{"formula": "aqueous cleavage of the Si-Si bond of SiH2(OH)-SiH2CH3 (a cluster model of carbon-doped silicon) by OH⁻", "case": "extra explicit waters: 3, etchant: 1 M, mechanism: associative, path: alternative to the lowest found", "xc": "r²SCAN-D4/SMD//B3LYP-D4", "remark": "this method missed its lab check", "Gibbs energy barrier at 25 °C (largest rise from the reactants or any minimum reached first) [kJ/mol]": 67.5}
{"formula": "reaction Al(acac)(CH3)2* → Al(CH3)2* + acac* on Al-terminated θ-CuAl2(001)", "case": "acac: acetylacetonate", "xc": "harmonic transition-state theory on RPBE//rev-vdW-DF2", "remark": "the surface itself rearranges", "log10 of the backward rate constant in s⁻¹ (300 °C, per site at unit coverages)": 8.3}